Compound; Method; Remark; Result; expt.
Au (001) coating on SiC (11−20) (4H structure); r2SCAN+rVV10 with HSE06 band edges; -; electron barrier 1.66 eV; Au on SiC (α): Schottky barrier for electrons 1.95 eV (n-type, chemically etched surface, differential capacitance-voltage)
I4/mmm SrGa4(112) on F-43m CdTe(110); r2SCAN+rVV10 with HSE06 band edges; this method failed a lab check: a barrier's change between two metals on one substrate; "electron barrier 0.56 eV; hole barrier 0.73 eV"; -
PrCd (100) (Pm-3m) on top of GaN (11-20) (P6_3mc); r2SCAN+rVV10 with HSE06 band edges; "this method failed a lab check: a barrier's change between two metals on one substrate; 4f levels left out"; "electron barrier 1.34 eV; hole barrier 1.86 eV"; -
a-Be0.9Ca0.1O on top of 4H-SiC; r2SCAN with hybrid band edges; "a learned potential made the glass; this method failed a lab check: barrier for electrons"; electron barrier 1.652 eV; -
Re(0001) on ZrO2(111) (baddeleyite structure); r2SCAN+rVV10 with HSE06 band edges; -; electron barrier 1.49 eV; -
P-6m2 WN(0001) on Pnma GeS(100); r2SCAN+rVV10 with HSE06 band edges; this method failed a lab check: a barrier's change between two metals on one substrate; "electron barrier 0.87 eV; hole barrier 0.82 eV"; -
ScPt (110) (Pm-3m) on top of GaBO3 (10-11) (R-3c); r2SCAN+rVV10 with HSE06 band edges; this method failed a lab check: a barrier's change between two metals on one substrate; "electron barrier 0.76 eV; hole barrier 5.55 eV"; -
C2/m CuAl(11-2) on R-3m KSmS2(10-14); r2SCAN+rVV10 with HSE06 band edges; "this method failed a lab check: a barrier's change between two metals on one substrate; 4f levels left out"; "electron barrier 0.83 eV; hole barrier 2.26 eV"; -